{"compound": "amorphous SiO2 bearing 1.4 free OH groups per nm²", "system": "ligand transfer O* + CH3COCl → O-CO(CH3)* + Cl*, which hands Cl to a top Si atom (originally bonded to 4 O), 1.45 nm^2 surface supercell", "method": "transition-state theory on RPBE//r²SCAN+rVV10", "remark": "not checked against measurements; a higher saddle may lie on the way; a lower path may exist; one patch of a glass that a learned potential made; the barrier may be largely the molecule's release from another site; the site is in a strained three-membered ring; the surface is metastable, as it has a lower form", "log10(rate/s⁻¹) per free site, from the gas at 1 Torr and 150 °C": -20.7, "log10(rate/s⁻¹) per free site, from the gas at 1 Torr and 250 °C": -16.7, "log10(rate/s⁻¹) per free site, from the gas at 1 Torr and 350 °C": -14.0}